Calculated properties

Calculations on cubic AuAl2 [Fm-3m, #225] (fluorite structure, uniaxial tension along [111], all other stress components relaxed) with DFT (r2SCAN) yield a distance between the Au-Al neighbours that the load stretches most (at 27.5% tensile strain) of 3.180 Å.